Calculated properties

| Compound | Symmetry | System | Functional | Maximum long-time d-shell magnetic moment in the paramagnetic phase [μ_B] | max. d-shell μ$_{inst}$ [μ_B] |
|---|---|---|---|---|---|
| Sm2Fe2O3Se2 | I4/mmm | (100) surface, 3.9 Å film | PBEsol+DMFT | 3.771 | 3.809 |
| Co$_{3}$Si | P6$_{3}$/mmc | - | PBEsol+DMFT | 0.267 | 1.435 |